First-principles data

formula & space group & case & theory & result \\
\hline
Li2 Na1 Np3 S6 & C2/m & - & HSE06 & calculated lowest direct bandgap 1.15 eV \\
C12H22N2O3S & Pc & - & r2SCAN+rVV10 & number of 2p electrons per nitrogen atom in filled states 3.7; band center ε_2p − E_VBM of occupied N states -6.48 eV; number of 3p electrons per sulfur atom in filled states 1.5; band center ε_3p − E_VBM of occupied S states -7.26 eV \\
La8 Rh3 Ru2 & C2/m & - & r²SCAN & enthalpy of formation -0.5 eV atom⁻¹ \\
Co8 Hf3 Zr1 & R3m & - & r²SCAN & net magnetic moment μ 0.7 μ_B/atom \\
Br6 In1 Sc1 Sn1 & P312 & - & r2SCAN+rVV10 & density of states effective mass for electrons 11 mₑ; effective density of states in the conduction band at 300 K 8.8e+20 cm^-3; gap to the next-higher conduction band 0.00 eV; hole mass 1.3 mₑ; hole density-of-states effective mass 1.6 mₑ; N_v at 300 K 4.9e+19 cm^-3 \\
Cl6 Li1 Np1 Rb2 & C2/m & - & r2SCAN+U & VBM offset between the two spin channels 2.25 eV; energy separation between the spin-up and spin-down conduction band minima 0.77 eV \\
F8 In2 Mn3 & C2/m & - & r2SCAN+U+rVV10 & K/G 2.98; longitudinal sound velocity 2.74 km/s; transverse sound velocity 1.32 km/s; v_m 1.48 km/s; T_D 169 K; κ_L,min 0.44 W m⁻¹ K⁻¹ \\
K2CrPu3O12 & C2/m & - & HSE06 & calculated lowest direct bandgap 1.95 eV \\
Ce2P3N7 & C2/c & - & r²SCAN & d_NN(P–N) 1.58 Å; d_NN(Ce–N) 2.42 Å \\
Mg5Rh6Sb & Immm & - & r²SCAN & mean Bader effective charge Q_B of Mg 1.59 e; mean Bader effective charge Q_B of Rh -1.40 e; mean Bader effective charge Q_B of Sb 0.41 e \\
FrSbCl4 & C2/m & - & r2SCAN+rVV10 & energy offset between the first and second valence bands 0.03 eV \\
ZrVI6 & P-31m & - & r2SCAN+U+rVV10 shifted to the HSE06 gap & RI (long-wavelength limit) 2.36; ε_inf 5.57; refractive index at 589 nm 2.86; optical anisotropy Δn in the long-wavelength limit 0.254; birefringence at 589 nm 0.961; lowest photon energy with direct absorption coefficient α_dir ≥ 1 μm⁻¹ 2.21 eV \\
Al2 Au1 Pd2 & P4/mbm & - & r²SCAN & number of 4d electrons per palladium atom in filled states 9.4; barycentre of the filled part of the Pd 4d band referenced to the Fermi energy -3.97 eV; number of 5d electrons per gold atom in filled states 9.7; barycentre of the filled part of the Au 5d band referenced to the Fermi energy -4.57 eV; number of 3p electrons per aluminum atom in filled states 2.2; barycentre of the filled part of the Al 3p band referenced to the Fermi energy -4.00 eV \\
Ca1 In2 Sn2 & Cmcm & - & r²SCAN & (ρλ)_max (worst transport axis) 14.0 ×10⁻¹⁶ Ω m² \\
Cu1 S4 Sn2 Tl1 & Cmcm & 119Sn Mössbauer resonance & r²SCAN & Sn Mössbauer isomer shift with respect to CaSnO3 or SnO2 2.68 mm/s; quadrupole splitting ΔE_Q of Sn -0.28 mm/s; EFG V_zz (Sn) 3.21 ×10²¹ V/m²; tin electric field gradient (EFG) asymmetry parameter 0.46 \\
Ni1 Pt1 Zn1 Zr1 & F-43m & - & r²SCAN & unscreened intraband plasma energy 3.19 eV; energy of the lowest-lying plasmon 14.29 eV; solar-weighted absorptance of an optically thick sample 42 %; light transmittance τ_v of a 10 nm layer 35 %; avg. Im ε_inter for λ from 800 to 2500 nm 56 \\